Calculated properties

SevenNet-0 (machine-learned potential) gives CoPtNi2Si4 (Pm) (-0.8% uniaxial strain along [100]) a volume per atom of 12.8 Å^3/atom.
DFT-PBEsol predicts that Hf3CN2 (No. 182) has a volume per atom of 11.6 Å^3/atom.
DFT-PBEsol gives Pb2SnSe3 (No. 164) a volume per atom of 28.4 Å^3/atom.
DFT (LDA) gives In5GaN6 (Cm) (-1.6% uniaxial strain along [001]) a volume per atom of 14.2 Å^3/atom.